rhombohedral Ta2WAl3 [R-3m, #166] by GGA-PBEsol -> bulk modulus 188 GPa
tetragonal Rb2CdCl2Br2 [I4/mmm, #139] by GGA-PBEsol -> bulk modulus 20 GPa
monoclinic PoTeSe4 [P2/m, #10] by DFT-LDA -> bulk modulus 39 GPa
rhombohedral PbCd5Se6 [R3, #146] by GGA-PBEsol -> bulk modulus 43 GPa